## TaAlCu4 in F-43m
mBEEF results
DOS near E_F (about ±0.2 eV): 0.835 states/eV per atom

## B6 Sc2 Ti1 in P6/mmm
TM results
DOS near E_F (about ±0.2 eV): 0.265 states/eV per atom

## TaNbGe2Si2 in C2/m
AM05 results
DOS near E_F (about ±0.2 eV): 0.291 states/eV per atom

## LaYMn2Rh2P4 in C222
PBEsol results
DOS near E_F (about ±0.2 eV): 0.491 states/eV per atom
Hill shear modulus: 93.80 GPa
aggregate Young's modulus Y (VRH): 231.1 GPa
ν_H: 0.232
polycrystalline P-wave velocity: 6.080 km s⁻¹
polycrystalline transverse sound velocity: 3.593 km s⁻¹

## Rh1 Ta1 in P4/mmm
PBEsol results
DOS near E_F (about ±0.2 eV): 0.742 states/eV per atom
average electron speed at the Fermi level: 6.268 10⁵ m/s
Hill shear modulus: 95.13 GPa
aggregate Young's modulus Y (VRH): 254.5 GPa
elastic stiffness coefficient c11: 427.6 GPa
elastic stiffness coefficient c12: 148.5 GPa

## Pt1 Sc1 Sn1 in F-43m
r2SCAN+SOC results
DOS near E_F (about ±0.2 eV): 0.797 states/eV per atom
average electron speed at the Fermi level: 3.626 10⁵ m/s

## Al2 Bi1 Sb1 Te4 in P2/m, at 1 GPa
LDA results
DOS near E_F (about ±0.2 eV): 0.444 states/eV per atom

## ordered Sn0.4Si0.2Ge0.4 in R3m, at 4 GPa
r2SCAN+SOC results
DOS near E_F (about ±0.2 eV): 0.097 states/eV per atom

## Cd3 In1 Pt4 in I4/mmm
PBEsol results
DOS near E_F (about ±0.2 eV): 0.260 states/eV per atom

## V2 W1 in P-3m1
HISS+SOC results
DOS near E_F (about ±0.2 eV): 0.731 states/eV per atom
average electron speed at the Fermi level: 4.286 10⁵ m/s

## La1 Si2 Sr1 Zn2 in P-3m1
HSE06 results
remark: doubtful: the average over energy may be far from the value at the Fermi level itself, and can even change the other way
DOS near E_F (about ±0.2 eV): 0.333 states/eV per atom

## NiAs-type NbS, -2% uniaxial strain along [1-100]
HSE06 results
DOS near E_F (about ±0.2 eV): 0.542 states/eV per atom
average electron speed at the Fermi level: 6.677 10⁵ m/s
strain energy: 3.952 meV atom⁻¹
uniaxial normal stress (compression negative): -4.359 GPa

## Ta4WN5 in P-6m2
OFR2 results
DOS near E_F (about ±0.2 eV): 0.239 states/eV per atom

## CrB-type ScSi in Cmcm
HSEsol results
DOS near E_F (about ±0.2 eV): 0.398 states/eV per atom
average electron speed at the Fermi level: 5.735 10⁵ m/s

## B2 PdAl
r²SCAN results
DOS near E_F (about ±0.2 eV): 0.299 states/eV per atom
average electron speed at the Fermi level: 11.02 10⁵ m/s

## Pd2 Pt1 Sc1 in P4/mmm
mBEEF results
DOS near E_F (about ±0.2 eV): 0.700 states/eV per atom
average electron speed at the Fermi level: 3.770 10⁵ m/s